Task: estimate the r²SCAN result for Ti4SbN2S (P-6m2) (constrained to the Ti4AsN2S lattice).
Answer: resistivity ρ at 300 K 20.3 micro-ohm cm

Task: estimate the r²SCAN result for TaZrMo2P4 (Pmm2) (constrained to the TaNbMo2P4 lattice).
Answer: resistivity ρ at 300 K 31.7 micro-ohm cm

Task: estimate the r²SCAN result for NbW (Pmm2).
Answer: resistivity ρ at 300 K 66.6 micro-ohm cm

Q: What does PBEsol give for Nb3Mo3CuAl (Pmm2) (remark: doubtful)?
A: The resistivity ρ at 300 K is 103.7 micro-ohm cm.

Q: What does r²SCAN give for Sc2SbP (P63/mmc)?
A: The resistivity ρ at 300 K is 26.1 micro-ohm cm.

Q: What does PBEsol give for AuCu6Si (P-6m2)?
A: The resistivity ρ at 300 K is 9.2 micro-ohm cm.

Task: estimate the PBEsol result for Nb4GeSiN2 (P-6m2).
Answer: resistivity ρ at 300 K 28.4 micro-ohm cm

Task: estimate the r²SCAN result for W2Mo3C5 (P-6m2).
Answer: resistivity ρ at 300 K 10.3 micro-ohm cm

Task: estimate the r²SCAN result for RuNi3Si8 (Pm-3m) ((001)-plane biaxial strain: +1.6%).
Answer: resistivity ρ at 300 K 15.6 micro-ohm cm

Task: estimate the PBEsol result for ScHf3N2S2 (P3m1).
Answer: resistivity ρ at 300 K 28.1 micro-ohm cm

Q: What does r²SCAN give for Nb4InGaC2 (P-6m2)?
A: The resistivity ρ at 300 K is 28.0 micro-ohm cm.

Q: What does PBEsol give for Ti3W (Cmcm) (remark: doubtful)?
A: The resistivity ρ at 300 K is 103.1 micro-ohm cm.

Task: estimate the PBEsol result for TiAl2Si (Cmcm) (on the lattice of ZrAl2Si).
Answer: resistivity ρ at 300 K 41.5 micro-ohm cm

Q: What does r²SCAN give for CoPdSn2 (P-3m1) (constrained to the CoCuSn2 lattice)?
A: The resistivity ρ at 300 K is 8.5 micro-ohm cm.

Task: estimate the r²SCAN result for HfZnAl2 (P4/mmm).
Answer: resistivity ρ at 300 K 6.3 micro-ohm cm

Task: estimate the PBEsol result for Hf2ZnCd (P4/mmm).
Answer: resistivity ρ at 300 K 24.2 micro-ohm cm

Q: What does r²SCAN give for WVN (P2/m)?
A: The resistivity ρ at 300 K is 56.5 micro-ohm cm.

Q: What does PBEsol give for LaYS2 (R-3m)?
A: The resistivity ρ at 300 K is 15.6 micro-ohm cm.

Task: estimate the PBEsol result for Ti3Ta3C4Si2 (P3m1).
Answer: resistivity ρ at 300 K 26.9 micro-ohm cm

Q: What does PBEsol give for Nb2O3 (C2/c) (remark: doubtful)?
A: The resistivity ρ at 300 K is 68.1 micro-ohm cm.

Q: What does r²SCAN give for Hf2N (dihafnium nitride) (I41/amd)?
A: The resistivity ρ at 300 K is 48.0 micro-ohm cm.

Task: estimate the PBEsol result for Hf2PdSb3 (P-4m2).
Answer: resistivity ρ at 300 K 41.1 micro-ohm cm

Task: estimate the r²SCAN result for Y2PdSn3 (Cm).
Answer: resistivity ρ at 300 K 97.0 micro-ohm cm

Q: What does PBEsol give for CaPd2Sb (R-3m) (on the lattice of SrPd2Sb)?
A: The resistivity ρ at 300 K is 28.3 micro-ohm cm.